Calculated properties

Hf3ZrCN3 (Pm-3m) by MS2 => density of states within about 0.2 eV of the Fermi level 0.271 states/eV per atom
Ag2CaBaTe2F2 (P4mm), at a pressure of 3 GPa by r2SCAN meta-GGA => calculated band gap 1.99 eV
Tb2O2S (P-3m1) by SevenNet-0 (machine-learned potential) => volume 16.9 Å³ per atom
NaS (P-1) by HSE06 hybrid DFT => calculated band gap 2.73 eV
Sn2O3 (P21/c), ε_biax = -2.25% in the (001) plane, all other strains zero by r2SCAN meta-GGA => energy relative to the unstrained cell 12.57 meV/atom, mean in-plane stress, positive in tension -6.701 GPa
AuAg2 (I4/mmm), (001)-plane biaxial strain: +1% by EAM (force field) => lowest optical phonon at the zone centre (negative if imaginary) 85.71 cm⁻¹
Sr2MnO4 (I4/mmm), +2.4% biaxial strain in the (100) plane by PBEsol+DMFT (remark: not the ground state) => largest lasting moment of a d shell in the paramagnet 2.961 μB, largest instantaneous moment of a d shell 3.166 μB
B3NP2 (Imm2) by DFT (PBEsol) => electron effective mass 0.38 electron masses
LuAgSSe (R-3m), +1.5% biaxial strain in the (11-20) plane by DFT (PBEsol) => energy relative to the unstrained cell 1.896 meV/atom, mean in-plane stress, positive in tension 0.933 GPa
Rb3BrI2 (P-3m1) by r2SCAN meta-GGA => hole mass (harmonic mean over directions) 1.506 m_e
Ca3Ru2Au (P4/mmm) by rMS-RPBEl (remark: doubtful: it includes the strain energy of another functional's geometry) => formation energy 0.26 eV per atom
A-type Y2O3 (P-3m1), +2.4% biaxial strain in the (0001) plane, other dimensions held by DFT (PBEsol) => static dielectric constant 24.8; vs experimental value: unstrained Y2O3 (cubic, Ia-3): static permittivity = 15
ZnNbTi2 (Fm-3m) by rMS-RPBEl => density of states within about 0.2 eV of the Fermi level 1.016 states/eV per atom, mean Fermi velocity 2.896 10⁵ m/s
ZrAlC2 (P4/mmm) by PET-OMAD-S (machine-learned potential) (remark: without LO-TO splitting) => highest zone-center phonon 678 cm⁻¹
Al2SrS4 (I422), (110)-plane biaxial strain: -0.8% by QSGW => calculated band gap 6.02 eV
TiV2MoO6 (R3), +2.4% biaxial strain in the (11-20) plane, other dimensions held by r²SCAN+rVV10 (remark: doubtful) => largest spin moment on one atom 1.808 μB